First-principles data

* monoclinic ZrO2 [P21/c], point defect S_O, O site with 3 Zr ligands, mean bond length 2.09 Å, net spin moment 0 μB when the charge is +4 and 1 μB when it is +3: hybrid DFT (HSE06) (remark: it has rearranged away from the named sites; one charge is never the lowest (negative U); such energies were too low in their lab check) vertical emission energy if radiative (electron capture at charge +4) 1.27 eV
* 4H-SiC, P_C-V_Si associate, h site of Si, k site of C, net magnetization 0 μB in the -1 charge state and 1 μB in the -2 charge state, -2 charge state in a metastable structure: HISS (remark: the same atoms are lower as another defect; a lower electronic state was found; such values missed their lab check) vertical emission energy if radiative (electron capture at charge -1) 0.16 eV, vertical photoionization energy (electron release from charge -2) 2.06 eV, vertical emission energy if radiative (hole capture at charge -2) 1.62 eV, vertical photoionization energy (hole release from charge -1) 3.52 eV
* beta-Ga2O3 [C2/m], vacancy of Ga, on the Ga site with 4 O neighbours at a mean 1.84 Å, net spin 2 μB at charge -1 and 1 μB at charge -2, in a metastable form at charge -2: HISS (remark: one charge is never the lowest (negative U); such values missed their lab check) vertical emission energy if radiative (electron capture at charge -1) 1.06 eV, vertical photoionization energy (electron release from charge -2) 3.91 eV
* baddeleyite-type HfO2, point defect Sr_Hf, net magnetization 2 μB (q = +2), 1 μB (q = +1), metastable geometry for q = +2: HISS (remark: such values missed their lab check) vertical emission energy if radiative (electron capture at charge +2) 4.30 eV
* hexagonal GaN, point defect K_Ga, total magnetic moment 2 μB for q = 0 and 1 μB for q = -1: HISS (remark: the spin is unsure; such values missed their lab check) vertical emission energy if radiative (electron capture at charge 0) 1.70 eV, vertical photoionization energy (electron release from charge -1) 3.20 eV, vertical emission energy if radiative (hole capture at charge -1) 0.85 eV, vertical photoionization energy (hole release from charge 0) 2.36 eV
* β-Si3N4 [P63/m], Rh on Si's site, net spin 0 μB at charge +1 and 1 μB at charge 0: DD-r2SCAN (remark: such values missed their lab check) vertical emission energy if radiative (electron capture at charge +1) 4.67 eV, vertical photoionization energy (electron release from charge 0) 6.15 eV, vertical emission energy if radiative (hole capture at charge 0) 0.81 eV, vertical photoionization energy (hole release from charge +1) 2.28 eV
* zinc-blende InP, point defect Ir_In, total magnetic moment 1 μB for q = +1 and 2 μB for q = 0: HISS (remark: the spin is unsure; such values missed their lab check) vertical emission energy if radiative (electron capture at charge +1) 0.77 eV, vertical photoionization energy (electron release from charge 0) 1.19 eV, vertical emission energy if radiative (hole capture at charge 0) 0.54 eV, vertical photoionization energy (hole release from charge +1) 0.96 eV
* Si2N2O [Cmc21], point defect V_Si, net magnetization 0 μB (q = 0), 1 μB (q = -1), metastable geometry for q = -1: DFT (r2SCAN) (remark: one charge is never the lowest (negative U); such energies were too low in their lab check) vertical emission energy if radiative (electron capture at charge 0) 1.98 eV, vertical photoionization energy (electron release from charge -1) 4.09 eV, vertical emission energy if radiative (hole capture at charge -1) 1.53 eV, vertical photoionization energy (hole release from charge 0) 3.65 eV
* diamond cubic Si [Fd-3m], Pt on Si's site next to interstitial H, net spin 1 μB at charge 0 and 0 μB at charge -1: hybrid DFT (HSE06) (remark: the spin is unsure; such energies were too low in their lab check) vertical emission energy if radiative (electron capture at charge 0) 0.31 eV, vertical photoionization energy (electron release from charge -1) 0.60 eV, vertical emission energy if radiative (hole capture at charge -1) 0.54 eV, vertical photoionization energy (hole release from charge 0) 0.83 eV
* InGaZnO4 [P2/m], V_O-V_Zn associate, cation-ordered structure, O site coordinated by 2 Ga + 2 Zn (mean distance 1.99 Å), total magnetic moment 1 μB for q = +1 and 0 μB for q = 0: HISS (remark: one charge is never the lowest (negative U); such values missed their lab check) vertical emission energy if radiative (electron capture at charge +1) 1.64 eV, vertical photoionization energy (hole release from charge +1) 2.41 eV
* α-quartz SiO2 [P3221], B_Si-V_O associate, total magnetic moment 1 μB for q = 0 and 0 μB for q = -1: hybrid DFT (HSE06) (remark: the pair isn't bound at some charges; such energies were too low in their lab check) vertical emission energy if radiative (electron capture at charge 0) 0.76 eV, vertical photoionization energy (electron release from charge -1) 5.53 eV, vertical emission energy if radiative (hole capture at charge -1) 2.29 eV, vertical photoionization energy (hole release from charge 0) 7.06 eV
* HfZrO4 [Pc], Mg on Hf's site, net spin 1 μB at charge +1 and 0 μB at charge 0, in a metastable form at charge 0: HISS (remark: the same atoms are lower as another defect; such values missed their lab check) vertical emission energy if radiative (electron capture at charge +1) 3.47 eV
* C [Fd-3m], Ni on C's site, net spin 3 μB at charge -1 and 2 μB at charge -2: hybrid DFT (HSE06) (remark: such energies were too low in their lab check) vertical emission energy if radiative (electron capture at charge -1) 0.43 eV, vertical photoionization energy (electron release from charge -2) 0.82 eV, vertical emission energy if radiative (hole capture at charge -2) 4.48 eV, vertical photoionization energy (hole release from charge -1) 4.87 eV
* zinc-blende SiGe, point defect Si_i, alloy with ordered site occupancy, spin-only moment 1 μ_B at charge state +1, 0 μ_B at charge state 0: hybrid DFT (HSE06) (remark: one charge is never the lowest (negative U); such energies were too low in their lab check) vertical emission energy if radiative (electron capture at charge +1) 0.56 eV, vertical photoionization energy (hole release from charge +1) 0.53 eV
* diamond-cubic Ge [Fd-3m], Ag on Ge's site, net spin 2 μB at charge -1 and 1 μB at charge -2: hybrid DFT (HSE06) (remark: the spin is unsure; such energies were too low in their lab check) vertical emission energy if radiative (electron capture at charge -1) 0.18 eV, vertical photoionization energy (electron release from charge -2) 0.33 eV, vertical emission energy if radiative (hole capture at charge -2) 0.46 eV, vertical photoionization energy (hole release from charge -1) 0.62 eV
* MgO [Fm-3m], point defect P_O, total magnetic moment 1 μB for q = +4 and 0 μB for q = +3: DFT (r2SCAN) (remark: it has rearranged away from the named sites; one charge is never the lowest (negative U); an unsure charge correction; such energies were too low in their lab check) vertical emission energy if radiative (electron capture at charge +4) 3.93 eV, vertical photoionization energy (hole release from charge +4) 1.76 eV
* 2H-AlN, point defect Ge_N, total magnetic moment 2 μB for q = +1 and 1 μB for q = 0: DD-r2SCAN (remark: such values missed their lab check) vertical emission energy if radiative (electron capture at charge +1) 2.99 eV, vertical photoionization energy (electron release from charge 0) 4.62 eV, vertical emission energy if radiative (hole capture at charge 0) 2.02 eV, vertical photoionization energy (hole release from charge +1) 3.66 eV